DFT results

At the DD-PBE0 on HSE06 geometries level, a $\mathrm{Au_{Mg}}$ center in B1 magnesium oxide (charge +2, spin 1/2, about D4h symmetry, nucleus: Mg with 6 O at 2.05 to 2.18 Å, 3.04 Å from the atom with the most spin, mean of 8 alike) (remark: the isotropic part lacks core polarization) shows an isotropic ²⁵Mg hyperfine coupling a of 0.75 MHz and an axial ²⁵Mg hyperfine coupling b (A∥ = a + 2b) of -0.09 MHz.